We ran HISS on an O vacancy close to the interface between SiO2 and 4H-SiC(1-100) (at a depth of 0.4 Å in amorphous SiO2 from interface 1, 2-fold coordinated by Si) (remark: one site in one model; shallow levels aren't counted; its rebonding leaves an atom further out short of a bond; involves a charge that breaks a bond of the interface's own) and found that its thermodynamically stable charge state with EF at the 4H-SiC valence band maximum is 2 e and its defect charge state with the Fermi level at the conduction band edge of 4H-SiC is -1 e.